Calculated properties

Cu5Ga (Cmmm) | GGA-PBEsol (remark: without LO-TO splitting) | highest phonon wavenumber at q = 0 (without LO–TO splitting) 241 cm-1
potassium barium antimonide KBaSb (P63/mmc) | PET-OMAD-S (machine-learned potential) | elastic constant C44 20.61 GPa | ν_VRH 0.229 | longitudinal acoustic velocity (polycrystalline average) 3.162 km s⁻¹ | isotropic aggregate VS 1.873 km s⁻¹ | Debye temperature from elastic constants 184.6 K
NaLiCdSnTe4 (I-4) | HSE | calculated E_gap 2.12 eV
Ca-Pd-Zn compound Ca2PdZn2 (Immm) | r²SCAN | average volume per atom 21.8 Å³/atom
Be3ZnCd2S4Se2 (P1) | r²SCAN | electron effective mass 0.29 m₀
ordered K0.25Rb0.25Li0.5I (Amm2) | rSCAN | electron effective mass 0.34 m₀
Mo-Pt-Al compound MoPtAl2 (P4/mmm), ε_biax = -1% in the (001) plane | rev-vdW-DF2 | DOS within ~0.2 eV of EF 0.708 states/eV per atom | Fermi-surface average of vF 3.316 10⁵ m/s | energy relative to the unstrained structure 1.186 meV atom⁻¹ | direction-averaged in-plane stress σip (positive for tension) -1.081 GPa
Ti-W-Zn compound Ti3WZn2 (P4/mmm) | PET-MAD-S 1.6 (machine-learned potential) | formation enthalpy -0.17 eV per atom